B + Ni system (two neutral atoms in free space), lowest electronic state found, head-on collision, by centre-of-mass energy by scalar-relativistic ωB97M-V (remark: not checked against measurements) => distance of closest approach at 1000 eV 0.3179 Å, distance of closest approach at 3000 eV 0.196 Å
an isolated pair of neutral Ne and Rb atoms, lowest electronic state found, head-on collision, by centre-of-mass energy by scalar-relativistic CCSD(T) (remark: not checked against measurements) => distance of closest approach at 1000 eV 0.4569 Å, distance of closest approach at 3000 eV 0.2985 Å
Te + Bi system (two neutral atoms in free space), lowest electronic state found, head-on collision, by centre-of-mass energy by scalar-relativistic MP2 (remark: not checked against measurements; lacks spin-orbit coupling, which matters here) => distance of closest approach at 1 eV 2.114 Å, distance of closest approach at 3 eV 2.028 Å, distance of closest approach at 10 eV 1.849 Å, distance of closest approach at 30 eV 1.612 Å, distance of closest approach at 100 eV 1.316 Å
Cs + Ta system (two neutral atoms in free space), lowest electronic state found, head-on collision, by centre-of-mass energy by scalar-relativistic LDA (remark: not checked against measurements; lacks spin-orbit coupling, which matters here) => distance of closest approach at 1 eV 2.223 Å, distance of closest approach at 3 eV 2.066 Å, distance of closest approach at 10 eV 1.828 Å, distance of closest approach at 30 eV 1.574 Å, distance of closest approach at 100 eV 1.276 Å